First-principles data

Within MS-B86bl, a neutral Cu-on-Au antisite in AuCu4Si (C2/m) (24-atom cell, from the pure elements) (remark: doubtful: it includes the strain energy of another functional's geometry) is found to have a formation enthalpy of 0.37 eV.
A neutral Al-on-B antisite defect (Al$_{B}$) (site 4 of 4) in rhombohedral AlB$_4$P$_3$As$_2$ (R3m) (70-atom cell, μ$_i$ = μ$_i$(pure element)) was studied in PBEsol, where its formation enthalpy equals -0.12 eV.
rhombohedral LaCsSTe (R3m) was studied in r2SCAN, where its volume per atom equals 37.9 Å³/atom.
Within r2SCAN+rVV10, Al substituting for Fe (Al$_{Fe}$) in orthorhombic Fe$_2$Co$_3$Pt$_3$ (Pmmm) (1/8 substitution) (remark: doubtful: it includes the strain energy of another functional's geometry) is found to have a substitution energy of -1.16 eV.
Rb3Na6Sb2AsO12 (I222) was studied in MACE-MPA-0 (machine-learned potential), where its G$_{VRH}$ equals 17.56 GPa, its aggregate Young's modulus Y (VRH) equals 45.39 GPa, its ω$_{max}$(Γ) of the simulation cell equals 752.2 cm-1, its energy relative to the composition-weighted average of RbNa$_2$SbO$_4$ and RbNa$_2$AsO$_4$ in their I$\bar{4}$2m forms equals 2.437 meV per atom, its Poisson's ratio (Voigt–Reuss–Hill average) equals 0.292 and its longitudinal wave speed c$_L$ in a polycrystal equals 4.091 km/s.
Within r2SCAN, Si substituting for Ge (Si$_{Ge}$) (site 1 of 2) in monoclinic CuGe$_2$P$_3$ (Cc) (1/12 substitution) is found to have an a-axis length of 6.523 Å, a unit cell dimension b of 11.32 Å, a c-axis lattice parameter of 6.536 Å, an average nearest-neighbor distance at the 4-coordinate dopant site of 2.278 Å and a relative change in volume per atom of -0.582 %.
Within HSE06, the (11$\bar{2}$0) facet of rhombohedral KLaS$_2$ (R$\bar{3}$m) (slab thickness = 8.5 Å) is found to have an IP of 5.07 eV.
CdI2-type SiS$_2$ was studied in vdW-DF3-opt2, where its calculated widest band gap in the vicinity of the Fermi level equals 1.301 eV and its calculated ε(lowest unoccupied) − ε(highest occupied) equals 1.301 eV.
Within HSE06, a neutral Sr vacancy (V$_{Sr}$) in orthorhombic SrCu$_2$Al$_3$ (Cmcm) (24 atoms per supercell) is found to have an average DOS within approximately ±0.4 eV of the Fermi level of 0.264 states/eV per atom.
Within r2SCAN+SOC, the (110) facet of tetragonal MgPt$_2$Al (P4/mmm) (slab thickness = 6.1 Å) (remark: doubtful: it includes the strain energy of another functional's geometry) is found to have a surface energy per unit area of 1.63 J/m^2.
Pb substituting for Al (Pb$_{Al}$) (next to 1 Al and 11 Cu) in monoclinic Cu$_8$Al$_3$ (C2/m) (16.7% Pb-doped) was studied in PBEsol, where its average DOS within approximately ±0.4 eV of the Fermi level equals 0.273 states/eV per atom.
Pt7Al (Fm-3m) was studied in SOGGA, where its average DOS within approximately ±0.4 eV of the Fermi level equals 0.960 states/eV per atom.
A neutral Au vacancy (V$_{Au}$) in rhombohedral Nb$_2$AuC (R$\bar{3}$m) (28 atoms per supercell) was studied in PBEsol, where its average DOS within approximately ±0.4 eV of the Fermi level equals 0.535 states/eV per atom.
Within r2SCAN, the (111) surface of Cs2PoI6 (Fm-3m) (20.3 Å film) is found to have a surface energy per unit area of 0.06 J/m^2.
Within PBEsol, ZrNbMn2 (P4/mmm) (remark: without LO-TO splitting) is found to have a highest-frequency Γ mode without LO–TO splitting of 271 cm-1.
A neutral Cu vacancy in LaCu2F8 (I422) (33-atom cell, from the pure elements) was studied in SevenNet-0 (machine-learned potential), where its formation enthalpy equals 4.99 eV.
A neutral Ni vacancy (V$_{Ni}$) (next to 6 Cu, 2 Ga and 4 Ni) in orthorhombic Ni$_3$Cu$_2$Ga (Cmmm) (36 atoms per supercell) was studied in r2SCAN+rVV10, where its average DOS within approximately ±0.4 eV of the Fermi level equals 0.651 states/eV per atom.
Within SCAN+rVV10, a neutral Te vacancy (V$_{Te}$) (next to 4 Sc) in monoclinic CsSc$_3$Cu$_2$Te$_6$ (C2/m) (36 atoms per supercell) (remark: doubtful: the moment doesn't fit the electron count, so bands are partly filled on this k-mesh) is found to have a net spin magnetisation per cell of 1.245 μ_B and a largest atomic spin magnetic moment of 0.140 μ_B.
The (110) facet of tetragonal Ti$_4$VFe$_5$ (P4/mmm) (slab thickness = 8.2 Å) was studied in PBEsol, where its work function equals 4.59 eV.
Within HSE06, the (10$\bar{1}$1) facet of trigonal Ir$_2$Rh (P$\bar{3}$m1) (slab thickness = 11.0 Å) is found to have a calculated bandgap of 0.00 eV.
The (11$\bar{2}$0) facet of trigonal In$_3$AlAs$_2$Sb$_2$ (P3m1) (slab thickness = 6.6 Å) was studied in HSE06 (remark: doubtful: it includes the strain energy of another functional's geometry), where its surface energy per unit area equals 0.40 J/m^2.
Within HSE06, a neutral Ti-on-Pd antisite defect (Ti$_{Pd}$) in cubic TiPdCuIn (F$\bar{4}$3m) (32-atom cell, μ$_i$ = μ$_i$(pure element)) (remark: doubtful: it includes the strain energy of another functional's geometry) is found to have a formation enthalpy of 2.61 eV.
Pb substituting for V in MnV2O4 (I41/amd) (1 in 8) was studied in r2SCAN+rVV10 (remark: not the ground state; doubtful: the cells may differ in a second way, such as a distortion that only some of them made, so their differences needn't come from the stated change), where its average DOS within approximately ±0.4 eV of the Fermi level equals 0.324 states/eV per atom.
Within PBEsol, Pt substituting for Si (Pt$_{Si}$) in tetragonal Zn$_2$SiO$_4$ (I$\bar{4}$2d) (1/4 substitution) is found to have a substitution energy of 10.59 eV.